Simulation summary

DFT (PBEsol) run on ScNbGa2 (space group P4/mmm, No. 123), (110)-oriented surface, slab thickness = 6.1 Å finished: electronic density of states near the Fermi level (within about 0.2 eV) = 0.934 states/eV per atom
MS2 run on aluminum (Al) (space group Fm-3m, No. 225), (111)-oriented surface, slab thickness = 16.2 Å finished: electronic density of states near the Fermi level (within about 0.2 eV) = 0.398 states/eV per atom